Computed values

In2Ga2AlP5 in Imm2 by DFT-PBEsol -> compression modulus 77 GPa
CaAu3Al2 in P6/mmm by hybrid DFT (HSE06) -> average volume per atom 20 Å3/atom
Pb4ZnS3Se2 in R3m, on the lattice of Pb4CdS3Se2 by hybrid DFT (HSE06) -> calculated smallest valence-to-conduction band gap at the same k-point 1.187 eV
AuFe2Zn in P4/mmm by WC -> magnetic moment per atom 1.3 μB/atom
Nb5In in P-62m, keeping the Zr5In lattice by PBEsol+DMFT -> calculated E_gap 0.0 eV
Zn4STe3 in R3m by optPBE-vdW -> average volume per atom 28 Å3/atom
HfGa5 in Cmmm by vdW-DF3-opt2 -> average volume per atom 17 Å3/atom
Y4Ga3Si in Cm by hybrid DFT (HSE06) -> density of states within about 0.4 eV of the Fermi energy 0.544 states/eV per atom, GH 56.79 GPa, Hill-averaged Young's modulus 136.4 GPa, highest zone-center phonon frequency of the computed cell 289.9 cm^-1, mixing enthalpy with respect to Cmcm YGa and Cmcm YSi -9.375 meV atom⁻¹, Poisson's ratio (Voigt–Reuss–Hill average) 0.201
BaSnZnSb2 in Cmc2_1 by DFT-PBEsol -> density of states within about 0.2 eV of the Fermi energy 0.152 states/eV per atom
CdHgSeTe in Pm, ε_[001] = -1.6%, uniaxial by DFT (r2SCAN) -> average volume per atom 32 Å3/atom
AgCu3Al2 in Cmmm by r²SCAN+rVV10 -> density of states within about 0.2 eV of the Fermi energy 0.235 states/eV per atom
Ti2RuPdGa2 in P-6m2, at 12 GPa by DFT-PBEsol -> lowest Γ-point phonon frequency excluding acoustic modes (imaginary reported as negative) 20.34 cm^-1